Computed values

formula; space group; case; theory; remark; result
bare alpha-Al2O3 (1-102); -; "surface Al atom (bonded to 5 O, and to S of the adsorbate; 0.2 Å below the adsorbate-free surface's top heavy atom) beside intact adsorbed EtSH, coverage 0.82 × 10¹⁴ cm⁻²"; r2SCAN on r2SCAN+rVV10 geometries; at best metastable, as a reacted form is lower; "ground-state q_Bader(Al) 2.49 e; atoms-in-molecules (AIM) charge on Al with the core vacancy present and its charge counted 2.82 e"
hydroxylated monoclinic HfO2(001), with 7.6 bridging OH per nm², after adding 7.6 HF per nm²; -; one impact of a neutral 50 eV Ar atom, incident along the normal, aimed at a point 0.1 Å from the highest Hf atom, on a line that passes 0.70 Å from F at the top and 1.99 Å from H at the top, slab at 0 K, depths below the host's highest atom, negative above it; r2SCAN molecular dynamics; "the total energy wasn't well conserved; one trajectory, not a mean"; "PE gain (t = 0.8 fs) -0.02 eV; PE gain (t = 5 fs) 0.11 eV; PE gain (t = 9.2 fs) 1.74 eV; PE gain (t = 13.4 fs) 9.57 eV; PE gain (t = 16.1 fs) 13.93 eV; PE gain (t = 19.1 fs) 11.75 eV"
amorphous multicomponent oxide with In, Ga and Zn cations in a mole ratio of 1:2:1; -; O atom (bonded to 1 In, 2 Ga and 1 Zn at 1.82 to 2.16 Å), defect-free, melt-quenched sample 5; r2SCAN; "such values missed their lab check; a learned potential made the glass"; "¹⁷O quadrupolar coupling constant C_Q -2.35 MHz; EFG asymmetry parameter η 0.44"
gaseous Pb(OH)3; -; name: trihydroxolead; G0W0@ωB97X-D3(BJ)//ωB97X-D3(BJ); not checked against measurements; electron binding energy of occupied level 13, numbered downward from the highest with degenerate levels taken together 30.3 eV
Si(100)(2×1) with 0.5 ML NH2 and 0.5 ML H paired on each dimer, with NH2 confined to one side of the row; -; "S atom (in F4S, which has no bond to the surface; bonded to 4 F) of reacted SF6 (split into F4S (with no bond to the surface) and 2 × F (on Si)), coverage 0.85 × 10¹⁴ cm⁻²"; PBEsol ΔSCF on r2SCAN+rVV10 geometries; "its lab check passed, but had no case like this; other products may be lower; less sure, as electrons probably drifted into a level that the hole pulls down; a charge-transfer final state, so the main line may lie higher"; S 2p3/2 binding energy (referenced to the vacuum level of the adsorbate-free surface, calibrated to one measured line) 173.88 eV
an N vacancy near the interface of Al2O3 on GaN(0001); -; 0.9 Å into the GaN from interface 2, the N face, (000-1), of GaN against Al2O3; r2SCAN; "one site in one model; shallow levels aren't counted; a lower state of another sort isn't counted"; "lowest-energy charge state with the Fermi level at the GaN valence band edge 3 e; q(E_F = E_CBM), GaN 1 e"
Me-amd* + H2O* → HMe-amd* + OH* on the Co(0001) surface; -; HMe-amd: N,N'-dimethylacetamidine, Me-amd: N,N'-dimethylacetamidinate; r2SCAN+rVV10//rev-vdW-DF2; not checked against measurements; reaction energy with each species adsorbed separately -0.46 eV
Si0.5Ge0.5(100)-(2×1), with one Cl on each dimer atom; -; "etch step H(g) → H (on the site's own Ge), with the surface's Ge-Si and Ge-Cl parted, and Si-Cl formed (the first reaction of H• near the Ge-Si back bond of (*Si)GeCl3; once the site has reacted with 2 Cl2), at a site where one Ge atom starts bonded to Cl at 2.17, Cl at 2.17, Cl at 2.17, Si at 2.52 Å, 1.22 nm² cell"; HSE06-D3(BJ)//r2SCAN+rVV10 with a ωB97M-V cluster correction; "r2SCAN+rVV10 missed its lab check on barriers; another bond may react more easily; includes the strain of a crowded layer; one random arrangement of the alloy; semilocal DFT tends to lower or remove radicals' barriers; the path was followed in a higher electronic state"; "intrinsic activation energy (relative to the adsorbed reactant) 0.42 eV; ΔE_TS (relative to the separated reactants) 0.46 eV; max_(i<j) (E_j − E_i) along the reaction path 0.46 eV"
gas-phase dissociative electron attachment e⁻ + BCl2(dmae) → BCl(dmae)⁻ (as loosely held pieces) + Cl; -; dmae: 2-dimethylaminoethoxo; CCSD(T)//ωB97X-D3(BJ); not checked against measurements; thermochemical threshold at 0 K 4.31 eV
interstitial H in amorphous In-Hf oxide (In:Hf = 5:1); -; charge -1, as a hydroxyl whose O is bonded to Hf at 2.19 Å, In at 2.27 Å, In at 2.33 Å, with the next O 2.02 Å from H; r2SCAN; "a learned potential made the glass; this method's wavenumbers just missed their lab check"; "harmonic O–H stretch wavenumber 3672 cm⁻¹; O–H distance 0.969 Å; QTAIM charge of H 0.60 e"
adsorbed Pd cluster of size n = 5 on Ag(111); -; not reacted with the substrate; PBEsol; "the same calculation in r2SCAN+rVV10 missed its lab check; rests on an intact structure that is metastable against reacting with the surface"; energy change on going from the flat-lying to the heaped or upright form 0.77 eV
β-ZrF4(100); -; reaction Zr* + 4 F* + 2 PEt3(g) → Zr vacancy + ZrF4(PEt3)2(g) at a top Zr atom (originally bonded to 6 F), 1.54 nm² cell; RPBE//r2SCAN+rVV10; not checked against measurements; overall reaction energy, normalised to the number of atoms removed 0.04 eV
a single Pt adatom at a close-packed step of Nb(110); -; -; RPBE; "the same calculation in r2SCAN+rVV10 missed its lab check on metal adatoms; the slab's magnetism may be an artefact"; adsorption energy of the adatom attached to the step from the lower terrace, free-atom reference (negative = bound) -6.461 eV
amorphous multicomponent oxide with In, Ga and Zn cations in a mole ratio of 1:4:1; -; Ga atom (bonded to 4 O at 1.82 to 1.93 Å), defect-free, melt-quenched sample 6; HSE06 on r2SCAN geometries; "such values missed their lab check; a learned potential made the glass; the sign means little, as η is near 1"; ⁷¹Ga quadrupole coupling C_Q (eQV_zz/h) -20.3 MHz
amorphous In-Ga oxide (In:Ga = 2:1); -; "In atom (bonded to 6 O; 3.85 Å from the defect) at interstitial H (charge -1; as H on metal; nearest metals In at 1.8 Å, In at 1.9 Å, In at 2.9 Å, In at 3.0 Å and Ga at 3.7 Å)"; r2SCAN; "not checked against measurements; a learned potential made the glass; usually not the lowest form at this charge; without the cell's charged background, about 0.2 eV higher per unit of positive charge; with the core hole its sign may differ"; "initial-state contribution to the In 1s binding energy shift from the average over In atoms in the defect-free film -0.24 eV; change in the atom's initial-state In 1s binding energy on introducing the defect -0.20 eV"
wurtzite-type Zn0.67Mg0.33O containing 2.08 at.% substitutional sulfur on an anion basis; -; no applied stress, one quasirandom Zn32Mg16O47S supercell, single-domain homogeneous reversal by way of the h-BN-type structure; HSE06 on r2SCAN+rVV10 geometries; -; calculated bandgap (at the transition state) 3.2 eV
Ta5N6; P63/mcm; C migration by the interstitial mechanism, at rest C takes a site of N and pushes that atom out; r2SCAN+rVV10 on rescaled r2SCAN geometries; "not checked against measurements; the real crystal is probably full of vacancies, unlike this ideal one"; "migration barrier for 3D diffusion without ZPE correction 3.65 eV; E_m for 3D diffusion (incl. r2SCAN ZPE) 3.61 eV"
amorphous multicomponent oxide with In, Ga and Zn cations in a mole ratio of 4:2:3; -; "O atom (bonded to 3 In and 1 Zn; 3.39 Å from the defect) at an O vacancy with one H 3.5 Å away (charge -1; as H on metal; the missing O was bonded to 3 In and 1 Zn; the metals nearest to the vacant site are In at 1.9 Å, In at 2.2 Å, In at 2.2 Å, In at 2.4 Å and Zn at 2.9 Å)"; r2SCAN; "such values missed their lab check; a learned potential made the glass; it may ionize in a larger cell; metals trap two of the electrons, and in HSE06 such forms are almost never as stable as charge +1"; "¹⁷O quadrupolar coupling constant C_Q 0.78 MHz; EFG asymmetry parameter η 0.36"
wurtzite AlN; P63mc; B on Al's site next to B on Al's site, charge +1, spin 1/2, about C1 symmetry, nucleus: Al with 4 N at 1.88 to 1.93 Å, 4.29 Å from the atom with the most spin; HSE06; the isotropic part lacks core polarization; "²⁷Al isotropic hyperfine coupling constant 15.7 MHz; ²⁷Al anisotropic hyperfine constant b (A∥ = a + 2b) 2.75 MHz"
amorphous InGaZnO4 (cooled at 3 K/ps); -; O atom (neighbours Zn at 2.03 Å (which has 4 O), In at 2.16 Å (5 O), In at 2.17 Å (6 O), In at 2.31 Å (5 O)), defect-free, quenched sample 7, 1 eV broadening, energy scale calibrated to ZnO's measured peak; r2SCAN with a full core hole; "such values missed their lab check; a learned potential made the glass"; "O K-edge absorption threshold (taken at a cross-section of 0.25 Mb) 531.79 eV; center of gravity of the O K-edge absorption from 528 to 548 eV 538.15 eV; position of the only O K-edge absorption peak 533.1 eV"
ZrN; Fm-3m; [110] compression with full transverse and shear relaxation; r2SCAN; past the first instability in r2SCAN; "lateral strain in the [001] direction at 22% axial compression -0.4 %; lateral strain in the [001] direction at 24% axial compression -0.1 %; lateral strain in the [001] direction at 26% axial compression 0.8 %; lateral strain in the [001] direction at 28% axial compression 1.6 %; lateral strain in the [001] direction at 28.5% axial compression 1.9 %; lateral strain in the [001] direction at 29% axial compression 2.1 %"
tetragonal P42/nmc phase of HfO2 with Y (12.5% of cation sites) and Ti (6.25% of cation sites), charge-balanced by vacancies on 3.12% of the O sublattice; -; zero pressure, one Hf26Y4Ti2O62 SQS; PBEsol; "the same calculation in r2SCAN+rVV10 missed its lab check; the polar phase is strongly distorted; the tetragonal cell is distorted, and is tetragonal only on average"; ΔE vs. Pca2_1 -17.6 meV per formula unit
slab model of the tetragonal Hf0.5Zr0.5O2 (101) surface (P42/nmc, free-standing, 6 cation layers); -; hkl referred to a 3.6×3.6×5.2 Å cell, Hf/Zr alternating planes, clean surfaces, 2 Dy substituting Hf and 1 O vacancy per 45 Å², dopants in the topmost cation layer; one-shot HSE06 on r2SCAN+rVV10 orbitals and geometries; "the same calculation in r2SCAN+rVV10 missed its lab check; the doped film is only metastable; the doped film is only metastable with the dopants in the middle; includes a rearrangement of a face with the dopants in the middle"; segregation energy of dysprosium relative to the middle of the film, negative if favourable -0.606 eV per Dy
bixbyite In2O3(001) capped with amorphous Al2O3; -; "O atom (bonded to 1 Al at 1.74 Å and 2 In at 2.08 to 2.20 Å; 3.1 Å from the defect's centre; 0.1 Å into the bixbyite In2O3 from the interface) at an O vacancy with added F (charge +1; 1.4 Å into the amorphous Al2O3 from the interface) in a stack"; HSE06 ΔSCF; "atoms' shifts narrowly missed their lab check; one small model of the interface"; change in the same atom's O 1s binding energy on introducing the defect 0.77 eV
indium gallium oxide (amorphous, 1 In per 2 Ga); -; O atom (neighbours Ga at 1.82 Å (which has 5 O), In at 2.10 Å (5 O), In at 2.21 Å (5 O)), defect-free quenched configuration #8, spectral broadening 1 eV, measured ZnO peak used as the energy calibration standard; r2SCAN with a full core hole; "not checked against measurements; a learned potential made the glass"; "O K-edge absorption intensity at the top of peak 1 of 4 (as a cross section) 1.27 Mb; maximum cross-section σ_max of O K-edge absorption peak 2 of 4 0.94 Mb; O K-edge absorption cross section at the 3rd of 4 peaks 0.78 Mb; oxygen K-edge X-ray absorption cross section at peak 4 of 4 0.33 Mb"
SiO2 layer on the 4H-SiC(1-100) surface; -; "C atom (bonded to 3 Si at 1.79 to 1.81 Å; 2.8 Å from the defect's centre; 0.8 Å into the 4H-SiC from the interface) at C on Si's site (charge -1; spin moment 1 μB; 2.3 Å into the 4H-SiC from the interface) in a stack"; PBEsol ΔSCF on HSE06 geometries; "atoms' shifts narrowly missed their lab check; one small model of the interface; the mean of any spin-split line"; change in the same atom's C 1s binding energy on introducing the defect -2.22 eV
zinc-blende GaP; F-43m; Nb on Ga's site, net spin 2 μB at charge 0 and 1 μB at charge -1; HSE06; the spin is unsure; "trap level E_t − E_v (0/−1) 2.15 eV; trap depth E_c − E_t (0/−1) 0.11 eV"
TiN(100) surface without adsorbates; -; reaction SiH2I2 → SiH2I* + I* (dissociative adsorption), 1.16 nm² surface cell; r2SCAN+rVV10; its electronic state is in doubt; "zero-point vibrational contribution to the activation energy out of the adsorbed precursor state -0.01 eV; ΔE_ZPE of the TS with respect to the separated reactants -0.03 eV; ZPE correction to the adsorption energy of the unreacted adsorbed state -0.02 eV; ΔE_ZPE of the product state, referenced to the separated reactants -0.02 eV"
the aqueous cleavage of the Si-Si bond of SiH2F-SiH3 (a cluster model of silicon) by OH⁻ with N(CH3)4⁺; -; 3 further explicit waters, etchant at 1 mol/L, its parts already together, associative path; PBE0-D3(BJ)/SMD//B3LYP-D4; this method missed its lab check; "ΔG(separated reactants → reactant complex) at 25 °C 26.3 kJ mol⁻¹; Gibbs energy of the addition intermediate at 25 °C measured from the isolated reactants -19.5 kJ mol⁻¹; G_rel(TS2) for Si-Si scission and H transfer (T = 25 °C, isolated reactants = 0) 7.4 kJ mol⁻¹; relative free energy of the product complex (PC) at 25 °C, with the sum of the isolated reactants set to zero -106.8 kJ mol⁻¹"
SiO2 on the polar faces of GaN; -; "N atom (bonded to 3 Ga at 1.83 to 1.84 Å; 0.0 Å from the defect's centre; 1.0 Å into the GaN from the interface at the N face (000-1) of GaN) at an N dangling bond (backed by three Ga) (charge -1; 1.0 Å into the GaN from the interface at the N face (000-1) of GaN) in a stack"; PBEsol ΔSCF on HSE06 geometries; "atoms' shifts narrowly missed their lab check; one small model of the interface"; "change in the same atom's N 1s binding energy on introducing the defect -2.45 eV; initial-state contribution to the N 1s core-level shift relative to the same atom without the defect -1.98 eV; N 1s chemical shift due to final-state effects, relative to the same atom in the defect-free system -0.47 eV"
interstitial H in amorphous In-Sn-O with an In/Sn atomic ratio of 9/1; -; N = 153 atoms, sample 3, E_F − E_CBM = 0, with respect to ½H2; HSE06; "a learned potential made the glass; not checked against measurements"; "minimum formation energy among the sites for charge +1 -1.49 eV; formation energy E_f at the most favorable site for charge -1, with the -1 state restricted to the hydride 1.24 eV"
amorphous multicomponent oxide with In, Ga and Zn cations in a mole ratio of 1:3:6; -; "O atom (bonded to 1 Ga and 2 Zn; 1.95 Å from the defect) at an O vacancy (charge +2; the missing O was bonded to 1 Ga and 3 Zn; nearest metals Zn at 1.7 Å, Ga at 2.3 Å, Ga at 2.6 Å, Zn at 2.8 Å and Zn at 2.8 Å)"; r2SCAN; "not checked against measurements; a learned potential made the glass; includes a lasting rearrangement of the glass; without the cell's charged background, about 0.2 eV higher per unit of positive charge; with the core hole its sign may differ"; "initial-state contribution to the O 1s binding energy shift from the average over O atoms in the defect-free film -0.27 eV; change in the atom's initial-state O 1s binding energy on introducing the defect 0.27 eV"